DFT results

Compound	Space group	System	Functional	Result
cesium rubidium aluminum silicide (Cs2RbAl3Si3)	P6_3/mcm, no. 193	-	r2SCAN meta-GGA	net magnetization 0.00 Bohr magnetons per atom
YPt3Cu6Au3 intermetallic	Imm2, no. 44	-	r2SCAN meta-GGA	average volume per atom 14.9 Å³/atom
zirconium nickel silicide (Zr8Ni9Si7)	Cm, no. 8	(20-1) slab, spin polarisation off	r2SCAN meta-GGA	γ_surf 2.00 J/m²
TiV2Mn2 intermetallic	I4/mmm, no. 139	(105) slab	r2SCAN meta-GGA	γ_surf 2.39 J/m²
HgZnSi2As4	I-4	interstitial H	r2SCAN, against HSE06's band edges	E_C − E_D 0.52 eV; acceptor CTL w.r.t. VBM 0.90 eV; depth of the deepest CTL from the closest band edge 0.52 eV; ΔE_form(H_i, q = +1) at the VBM 0.92 eV
MgZn8GeF20	Cm, no. 8	-	HSE06 hybrid DFT	computed bandgap energy 4.75 eV
Sc4RhSn4 intermetallic	C2/m, no. 12	neutral V_Sn, in the tin-rich limit	r2SCAN meta-GGA	E_form 1.23 eV
Ti8O15	C2/m	-	r2SCAN meta-GGA	ρ_calc 3.94 g/cc; signed distance to the hull of all other phases (positive above) 99 meV per atom; E_coh per atom 6.68 eV atom⁻¹
NiHf(BO3)2	C2/c, no. 15	neutral V_O, in the oxygen-rich limit	r2SCAN+U	E_form 6.23 eV
(10-10) Pt8GeB3 surface	P-3m1, no. 164	-	r2SCAN meta-GGA	work function φ 5.31 eV
CaTbFeCoSi4	P2_1/m, no. 11	-	r2SCAN meta-GGA	ρ_calc 5.37 g/cc; signed distance to the hull of all other phases (positive above) 32 meV per atom; DOS at E_F 0.35 per eV per atom
manganese vanadium nitride (Mn4VN5)	P6_3/mmc, no. 194	-	HSE06 hybrid DFT	computed bandgap energy 0.00 eV
NaTiW3Si8N16	P-6m2	-	r2SCAN+rVV10	modulus of rigidity 61 GPa; Young modulus 156 GPa
Li8Zn4GaGe2VS16	I-4, no. 82	-	r2SCAN+rVV10	ρ_calc 2.87 g/cc; signed distance to the hull of all other phases (positive above) 25 meV per atom; E_coh per atom 3.73 eV atom⁻¹
Sr2MgTeO6	C2/m, no. 12	-	r2SCAN meta-GGA	E_f -2.55 eV atom⁻¹
CsRb2As2Cl9	P-3m1, no. 164	-	r2SCAN+rVV10	net magnetization 0.00 Bohr magnetons per atom